Compound; Space group; Functional; Lowest ω_opt(Γ) (< 0 if imaginary) [cm-1]
trigonal ordered Ga0.5Al0.5N; P3m1; PBEsol; 181.2